Calculated properties

We ran PET-OMAD-S (machine-learned potential) on BaPt2As(110) (space group I-42d) (7.3 Å film) and found that its surface energy per unit area is 0.87 J m⁻². We ran MACE-MPA-0 (machine-learned potential) on a neutral scandium monovacancy in YScPd (space group P31m) (27-atom cell, from the pure elements) and found that its E_form is 1.34 eV. When SrP3 (space group C2/m) is calculated with MACE-MPA-0 (machine-learned potential), the formation energy is -0.66 eV atom⁻¹. We ran LDA on a manganese-for-tin substitution in hexagonal Ti3Sn (25% Mn) and found that its average DOS within approximately ±0.4 eV of the Fermi level is 1.316 states/eV per atom, its spin polarisation in the vicinity of the Fermi level is 3.50 %, its net spin magnetic moment per cell is 4.233 μB and its largest single-site spin moment (m_max) is 3.788 μB. When Nb6AlGaC2 (space group Amm2) is calculated with r²SCAN, the density is 7.539 g cm⁻³, the average distance from each atom to its closest neighbor is 2.289 Å, the lattice parameter along the a axis is 8.467 Å, the b-axis lattice constant is 3.264 Å, the c lattice constant is 10.81 Å and the average nearest-neighbor distance around Ga (CN = 8) is 2.719 Å. When an arsenic-for-selenium substitution (site 2 of 4) in NbW3Se8 (space group Pmm2) (1 in 16) is calculated with GFN1-xTB (tight binding), the average DOS within approximately ±0.4 eV of the Fermi level is 0.492 states/eV per atom. We ran r²SCAN on Pt3AuPd2Cu6 (space group I4mm) and found that its cell volume per atom is 13.6 Å³/atom. When Lu2CAt2 (space group P-3m1) is calculated with r²SCAN+D3(BJ), the cell volume per atom is 26.6 Å³/atom. We ran LDA on Ba2CdAsBi(110) (space group Cmc2_1) (18.3 Å film) (remark: doubtful: it includes the strain energy of another functional's geometry) and found that its surface energy per unit area is 0.80 J m⁻². We ran MACE-MPA-0 (machine-learned potential) on a titanium-for-niobium substitution (site 1 of 2) in HfNb3C4 (space group Cmmm) (1 in 12) and found that its ΔE_sub is -0.67 eV. We ran HISS on hexagonal tantalum diboride(10-11) (12.4 Å film) and found that its calculated electronic band gap is 0.00 eV. As measured, bulk TaB2 (P6/mmm) has a band gap of 0 eV (metallic, no gap). We ran HSE on Hf substituting for Pd in PdTe2 (space group P-3m1) (1 in 9) and found that its average DOS within approximately ±0.4 eV of the Fermi level is 0.351 states/eV per atom. When a potassium-for-strontium substitution in SrPd4In (space group F-43m) (25% K) is calculated with MS1 (remark: doubtful), the average DOS within approximately ±0.4 eV of the Fermi level is 0.462 states/eV per atom. When AgBi2Se3Cl(010) (space group P2_1/m) (10.2 Å film) is calculated with MS1, the EA is 3.99 eV. We ran HSE on neutral interstitial phosphorus in CaGeP2O8 (space group C2/c) (48-atom cell) and found that its calculated HOMO-LUMO gap is 1.933 eV, its net spin magnetic moment per cell is 1 μB and its largest single-site spin moment (m_max) is 0.255 μB. We ran LDA on YCuPb (space group P6_3mc) and found that its calculated electronic band gap is 0.00 eV.